Calculated properties

crystal	symmetry	functional	FeSi₄P₄–FeSi₄As₄ mixing energy (P1 endmembers as reference) [meV per atom]
FeSi₄As₃P	P1	DFT (PBEsol)	11.08